| Formula | Space group | Theory | Result |
|---|---|---|---|
| LiAlS3O6Cl4 | Pnma | r²SCAN+rVV10 | average volume of lithium atoms by Bader partitioning 3.1 Å³; average volume of aluminum atoms by Bader partitioning 4.5 Å³; average volume of sulfur atoms by Bader partitioning 15.1 Å³; average volume of chlorine atoms by Bader partitioning 33.8 Å³; average volume of oxygen atoms by Bader partitioning 17.8 Å³ |
| BaC2 | C2/c | DFT (r2SCAN) | average volume of barium atoms by Bader partitioning 27.6 Å³; average volume of carbon atoms by Bader partitioning 21.2 Å³ |
| Ti4FeIr5 | P4/mmm | DFT (r2SCAN) | average volume of titanium atoms by Bader partitioning 8.8 Å³; average volume of iron atoms by Bader partitioning 10.1 Å³; average volume of iridium atoms by Bader partitioning 20.3 Å³ |
| Ti3Ni2Au3 | P-62m | DFT (r2SCAN) | average volume of titanium atoms by Bader partitioning 9.8 Å³; average volume of nickel atoms by Bader partitioning 14.4 Å³; average volume of gold atoms by Bader partitioning 21.1 Å³ |
| Co2RuTa4Se12 | C2/m | r²SCAN+rVV10 | average volume of cobalt atoms by Bader partitioning 11.0 Å³; average volume of ruthenium atoms by Bader partitioning 18.1 Å³; average volume of tantalum atoms by Bader partitioning 13.0 Å³; average volume of selenium atoms by Bader partitioning 25.8 Å³ |
| Ti8MnGa2 | Immm | DFT (r2SCAN) | average volume of titanium atoms by Bader partitioning 13.5 Å³; average volume of manganese atoms by Bader partitioning 22.0 Å³; average volume of gallium atoms by Bader partitioning 24.2 Å³ |
| Fr2LiAl3F12 | R-3m | DFT (r2SCAN) | average volume of francium atoms by Bader partitioning 37.1 Å³; average volume of lithium atoms by Bader partitioning 3.1 Å³; average volume of aluminum atoms by Bader partitioning 3.0 Å³; average volume of fluorine atoms by Bader partitioning 13.6 Å³ |
| Y2MgZn3 | P-3m1 | DFT (r2SCAN) | average volume of yttrium atoms by Bader partitioning 17.0 Å³; average volume of magnesium atoms by Bader partitioning 7.2 Å³; average volume of zinc atoms by Bader partitioning 27.7 Å³ |
| Nb14MoIn | P4/mmm | DFT (r2SCAN) | average volume of niobium atoms by Bader partitioning 17.7 Å³; average volume of molybdenum atoms by Bader partitioning 19.2 Å³; average volume of indium atoms by Bader partitioning 21.4 Å³ |
| Mg14ZnCrO16 | Pmmm | r²SCAN+U | average volume of magnesium atoms by Bader partitioning 4.5 Å³; average volume of zinc atoms by Bader partitioning 8.3 Å³; average volume of chromium atoms by Bader partitioning 9.2 Å³; average volume of oxygen atoms by Bader partitioning 13.8 Å³ |
| Cs2BiSb2 | Fmmm | r²SCAN+rVV10 | average volume of cesium atoms by Bader partitioning 42.8 Å³; average volume of bismuth atoms by Bader partitioning 50.8 Å³; average volume of antimony atoms by Bader partitioning 49.7 Å³ |
| AgAu2Zn | Imm2 | DFT (r2SCAN) | average volume of silver atoms by Bader partitioning 15.8 Å³; average volume of gold atoms by Bader partitioning 19.3 Å³; average volume of zinc atoms by Bader partitioning 12.1 Å³ |
| Ba8Ag2Al | Cm | DFT (r2SCAN) | average volume of barium atoms by Bader partitioning 47.7 Å³; average volume of silver atoms by Bader partitioning 55.4 Å³; average volume of aluminum atoms by Bader partitioning 62.3 Å³ |
| Tl2NpW3O12 | R-3m | r²SCAN+U | average volume of thallium atoms by Bader partitioning 34.9 Å³; average volume of neptunium atoms by Bader partitioning 16.6 Å³; average volume of tungsten atoms by Bader partitioning 8.5 Å³; average volume of oxygen atoms by Bader partitioning 15.0 Å³ |
| Ba6SbAs2I3 | C2/m | r²SCAN+rVV10 | average volume of barium atoms by Bader partitioning 30.9 Å³; average volume of antimony atoms by Bader partitioning 58.2 Å³; average volume of arsenic atoms by Bader partitioning 48.8 Å³; average volume of iodine atoms by Bader partitioning 56.6 Å³ |
| Fr2CuBrCl3 | I4mm | r²SCAN+rVV10 | average volume of francium atoms by Bader partitioning 41.1 Å³; average volume of copper atoms by Bader partitioning 11.2 Å³; average volume of bromine atoms by Bader partitioning 37.2 Å³; average volume of chlorine atoms by Bader partitioning 28.7 Å³ |
| ZrAgZn | P-6m2 | DFT (r2SCAN) | average volume of zirconium atoms by Bader partitioning 15.8 Å³; average volume of silver atoms by Bader partitioning 20.4 Å³; average volume of zinc atoms by Bader partitioning 16.9 Å³ |
| CaY4Ag5 | P4/mmm | DFT (r2SCAN) | average volume of calcium atoms by Bader partitioning 15.4 Å³; average volume of yttrium atoms by Bader partitioning 17.2 Å³; average volume of silver atoms by Bader partitioning 31.4 Å³ |
| Ca2Pd3AuGa4 | P-4m2 | DFT (r2SCAN) | average volume of calcium atoms by Bader partitioning 14.2 Å³; average volume of palladium atoms by Bader partitioning 23.7 Å³; average volume of gold atoms by Bader partitioning 24.9 Å³; average volume of gallium atoms by Bader partitioning 17.0 Å³ |
| MnAsO4 | Pnma | r²SCAN+U | average volume of manganese atoms by Bader partitioning 8.5 Å³; average volume of arsenic atoms by Bader partitioning 7.5 Å³; average volume of oxygen atoms by Bader partitioning 14.8 Å³ |
| Sr2CeHfAs4 | P2/m | r²SCAN+rVV10 | average volume of strontium atoms by Bader partitioning 19.4 Å³; average volume of cerium atoms by Bader partitioning 20.1 Å³; average volume of hafnium atoms by Bader partitioning 15.1 Å³; average volume of arsenic atoms by Bader partitioning 34.1 Å³ |
| Ru2GaSn | Fm-3m | DFT (r2SCAN) | average volume of ruthenium atoms by Bader partitioning 16.9 Å³; average volume of gallium atoms by Bader partitioning 11.6 Å³; average volume of tin atoms by Bader partitioning 14.4 Å³ |
| SeS | C2 | r²SCAN+rVV10 | average volume of selenium atoms by Bader partitioning 28.7 Å³; average volume of sulfur atoms by Bader partitioning 25.6 Å³ |
| RuOF2 | Pca21 | r²SCAN+rVV10 | average volume of ruthenium atoms by Bader partitioning 10.4 Å³; average volume of oxygen atoms by Bader partitioning 9.4 Å³; average volume of fluorine atoms by Bader partitioning 12.5 Å³ |